DFT results

formula; system; method; remark; result
bilayer of GaSe-type GaInTe2 (Te-Ga-In-Te from the bottom) on GaSe-type GaInTe2 (Te-In-Ga-Te from the bottom) in AbbA CbbC stacking; stacking listed bottom to top, anions in uppercase; rev-vdW-DF2 with spin-orbit coupling; not checked against measurements; calculated band gap 0.62 eV
layered hexagonal (held flat) AlN with Ca on 16.7% of the cation sites and Hf on 16.7% of the cation sites; clamped to the wurtzite phase's (0001) plane at -1% biaxial strain, one quasi-random Al32Ca8Hf8N48 cell; r2SCAN+rVV10; the same calculation in HSE06 missed its lab check; calculated band gap (counting any defect levels) 1.73 eV
antipolar o-Hf0.5Zr0.5O2 (Pbca) with 6.25% of cation sites occupied by Ga and 6.25% by P; stress-free, Hf14Zr14Ga2P2O64 SQS supercell, one configuration; DFT (LDA); not checked against measurements; calculated band gap (counting any defect levels) 3.39 eV
polar orthorhombic (Pca21) Hf0.25Zr0.75O2 with Mg on 6.25% of the cation sites and compensating vacancies on 3.12% of the O sites; stress-free, one quasi-random Zr23Hf7Mg2O62 cell; hybrid DFT (HSE06); not checked against measurements; calculated band gap (counting any defect levels) 5.36 eV
(In, Y)-codoped AlN in the rocksalt structure (4.17% and 4.17% of cation sites, respectively); stress-free, Al44In2Y2N48 SQS supercell, one configuration; HSE06 on r2SCAN+rVV10 geometries; this method missed its lab check; calculated band gap (counting any defect levels) 5.03 eV
Pca2₁ Hf0.5Zr0.5O2 with Zn on 3.12% and W on 3.12% of the cation sites; fully relaxed, one Hf15Zr15ZnWO64 SQS, lowest unconstrained polarization switching pathway found for 32 f.u.; HSE06 on r2SCAN+rVV10 geometries; -; calculated band gap (at the transition state) 4.22 eV
polar orthorhombic (Pca21) ZrO2 with Sc on 12.5% of the cation sites and compensating vacancies on 3.12% of the O sites; (001) film at -2% biaxial strain, one quasi-random Zr28Sc4O62 cell, uniform polarization reversal through the tetragonal structure; HSE06 on r2SCAN+rVV10 geometries; the polar phase is strongly distorted; calculated band gap (at the transition state) 5.36 eV
(Ti, C)-codoped AlN in the layered hexagonal structure (buckling fixed at zero, 8.33% cation and 8.33% anion substitution, respectively); stress-free, Al44Ti4C4N44 SQS supercell, one configuration; DFT-PBEsol; the same calculation in HSE06 missed its lab check; calculated band gap (counting any defect levels) 1.60 eV
tetragonal (P42/nmc) ZrO2 with Pr on 6.25% of the cation sites and compensating vacancies on 1.56% of the O sites; stress-free, one quasi-random Zr30Pr2O63 cell; HSE06 on r2SCAN+rVV10 geometries; "not checked against measurements; 4f levels left out"; calculated band gap (counting any defect levels) 5.53 eV
wurtzite GaN co-doped with Mg (16.7% of cation sites) and Ge (16.7% of cation sites); fully relaxed, one Ga32Mg8Ge8N48 SQS, lowest unconstrained polarization switching pathway found for 48 f.u.; HSE06 on r2SCAN+rVV10 geometries; -; calculated band gap (at the transition state) 2.52 eV
wurtzite AlN co-doped with 12.5% Mg and 12.5% Zr on the cation sublattice, with the dopants restricted to every other basal plane; zero stress, Al36Mg6Zr6N48 supercell, lowest-energy unconstrained polarization switching path found for 48 formula units; HSE06 on r2SCAN+rVV10 geometries; -; calculated band gap (at the transition state) 3.30 eV
monoclinic (P21/c) ZrO2 with S on 6.25% of the anion sites; no external stress, supercell composition Zr32O60S4; HSE06 on r2SCAN+rVV10 geometries; not checked against measurements; calculated band gap (counting any defect levels) 3.37 eV